Calculated properties

r²SCAN+rVV10 run on free-standing (100) slab of monoclinic (P21/c) HfO2 with 6 cation layers, surface excess of 2 O per 27 Å² on each side, as peroxo species (remark: not checked against measurements) finished: eff. coordination no., cation layer 1 from the surface, avg. of both faces = 6.4, eff. coordination no., cation layer 2 from the surface, avg. of both faces = 6.6, eff. coordination no., cation layer 3 from the surface, avg. of both faces = 6.7